Computed values

- CaIn2P2 (space group R-3m): HSE06 theoretical band gap 1.12 eV
- ZnBa3Ge2O8 (space group P-3m1, No. 164): r²SCAN elastic constant (C11) 152 GPa, elastic constant (C12) 78.7 GPa, elastic constant (C13) 43.1 GPa, elastic constant (C33) 243 GPa, elastic constant (C44) 31.9 GPa, elastic constant (C14) 12.1 GPa
- RbAcW2O8 (rubidium actinium tungsten oxide) (space group C2/m, No. 12): r2SCAN shifted to the HSE06 gap refractive index at 589 nm (along b) 2.02, refractive index at 589 nm (nearly perpendicular to the ab plane) 2.02, refractive index at 589 nm (at 8° from a) 2.04
- Y-Ni-Sn compound YNi6Sn6 (space group Immm, No. 71): r²SCAN formation energy -0.26 eV per atom
- LaIr2Al3 (space group P6/mmm): r²SCAN width of hyperbolic range 0.00 eV, mean interband ε2 from 800 to 2500 nm 34
- CsVS2O8 (space group P-3, No. 147): r2SCAN+U magnetisation 0.13 T
- La-Ag-In compound La5Ag4In (space group P4/mmm, No. 123): r²SCAN interband ε2 (3 eV) 8.0, interband ε2 (5 eV) 4.9
- Hf2GaN (space group R3m): r²SCAN formation energy -1.19 eV per atom
- NdBa2SbO6 (space group R-3, No. 148): GW (G0W0 from r2SCAN) (remark: 4f levels left out) theoretical least direct gap 6.39 eV, quasiparticle weight at valence top 0.77, quasiparticle weight at conduction bottom 0.83, theoretical band gap with spin-orbit coupling 6.33 eV, theoretical least direct gap with spin-orbit coupling 6.39 eV
- Y-Mg compound Y3Mg (space group Immm, No. 71): r²SCAN nearest neighbours (Y–Mg) 3.24 Å
- CuIBr3 (space group P-1, No. 2): r2SCAN+rVV10 mean Bader charge (Cu) 0.80 e, mean Bader charge (I) 0.25 e, mean Bader charge (Br) -0.35 e
- Ni-Pt compound NiPt (space group I4/mmm, No. 139): r²SCAN absorption of a small sphere in water (400 to 700 nm) 14 μm²/μm³, absorption of a small sphere in water (700 to 1350 nm) 2.8 μm²/μm³
- Ca2LaRhPt2Pb3 (space group Amm2): r²SCAN volume 23.5 Å³ per atom
- Hf-Zr-Fe compound Hf2ZrFe3 (space group P4/mmm, No. 123): r²SCAN largest spin moment within a sphere 1.18 μB
- Sc4SiTe3 (space group P2/c, No. 13): r²SCAN formation energy -1.24 eV per atom
- K5VI8 (potassium vanadium iodide) (space group Cmmm, No. 65): r2SCAN+U+rVV10 volume 46.2 Å³ per atom
- K2HfH6 (potassium hafnium hydride) (space group P-62m, No. 189): HSE06 theoretical band gap 4.88 eV
- Ca-Ag-Sn compound Ca2AgSn5 (space group I-42m, No. 121): r²SCAN bulk modulus 39 GPa
- N2H8PtI6 (space group Fm-3m, No. 225): r2SCAN+rVV10 mean electron effective mass 0.31 electron masses
- TiWN2 (titanium tungsten nitride) (space group P4/mmm, No. 123): r²SCAN resistivity times mean free path along worst axis 5.37 ×10⁻¹⁶ Ω m²
- AgTe (silver telluride) (space group C2/m, No. 12): r2SCAN+rVV10 mean interband ε2 from 800 to 2500 nm 12
- BiBa4AsBr2 (space group P2/m, No. 10): r2SCAN+rVV10 shifted to the HSE06 gap refractive index at 589 nm (along b) 2.69, refractive index at 589 nm (at 7° from a) 2.88, refractive index at 589 nm (nearly perpendicular to the ab plane) 2.98
- RbBeScO3 (rubidium beryllium scandium oxide) (space group P21/m, No. 11): HSE06 theoretical band gap 5.79 eV
- PtGe (platinum monogermanide) (space group C2/m, No. 12): r²SCAN mean Bader basin volume (Pt) 20.2 Å³, mean Bader basin volume (Ge) 13.8 Å³
- Ba2SmOsO6 (space group Fm-3m): r2SCAN shifted to the HSE06 gap (remark: 4f levels left out) refractive index at long wavelengths 2.21, electronic permittivity 4.90, refractive index at 589 nm 2.37, onset of direct absorption at 1 per μm 2.79 eV, theoretical onset above band gap 0.91 eV, onset of direct absorption at 10 per μm 2.89 eV
- NaBr3 (sodium tribromide) (space group Pnma, No. 62): r2SCAN+rVV10 electron mass (along c) 4.0 m_e, electron mass (along a) 5.7 m_e, electron mass (along b) 6.7 m_e
- IrPtSi4 (space group I41/amd): r²SCAN volume 15.6 Å³ per atom
- NaCu3Te2 (sodium copper telluride) (space group R-3m, No. 166): r²SCAN electrons per atom (filled shells, Cu 3d) 9.8, band centre from the valence band top (filled shells, Cu 3d) -2.80 eV, electrons per atom (filled shells, Te 5s) 1.8, band centre from the valence band top (filled shells, Te 5s) -11.83 eV, electrons per atom (filled shells, Te 5p) 4.9, band centre from the valence band top (filled shells, Te 5p) -3.38 eV
- WO3 (tungsten(VI) oxide) (space group Im-3, No. 204): r²SCAN mean electron effective mass 0.30 electron masses [experiment: WO3 (P21/c): electron mass 0.9 m_e (298 K, approximate value)]
- TaNi3S4 (tantalum nickel sulfide) (space group P-43m, No. 215): r²SCAN states at the Fermi level 0.32 per eV per atom
- Zr-Cr-Pt compound Zr2CrPt9 (space group P4/mmm, No. 123): r²SCAN magnetisation 0.20 T, spin polarisation at Fermi level 44 %
- NaB6C6N12H30I (space group R-3, No. 148): r2SCAN+rVV10 shifted to the HSE06 gap refractive index at 589 nm (across c) 1.59, refractive index at 589 nm (along c) 1.75